DFT results

amorphous SiO2 with 4.1 OH per nm², reaction [C2H3O2]* + TiCl4 → Cl* + [C2H3O2]TiCl3 at a full inhibitor layer of acetic acid (bound by AcOH + OH* → C2H3O2* + H2O; 3.4 per nm²), 1.45 nm² cell; HSE06-D3(BJ)//r2SCAN+rVV10 (remark: not checked against measurements; an unconfirmed saddle; one patch of a glass that a learned potential made; the slab has a lower form); TS energy relative to separated reactants: 0.55 eV; reaction barrier from the adsorbed state: 1.42 eV